Calculated properties

A surface Mo atom (bonded to 2 O, H and 10 Mo; 1.1 Å below the adsorbate-free surface's top heavy atom) beside reacted GeH4 (split into GeH3 (on Mo) and H (on Mo)) on Mo(110)-(2×1)-O (θ = 1/2, 3-fold hollow sites) (adsorbate coverage of 0.89 per nm²) was studied in RPBE ΔSCF on r2SCAN+rVV10 geometries (remark: its lab check passed, but had no case like this; other products may be lower), where its Mo 3d5/2 core-level binding energy (CLBE, Fermi-level reference, aligned to one measured peak) equals 228.25 eV and its Mo 3d5/2 relative binding energy (substrate line set to zero) equals 0.35 eV.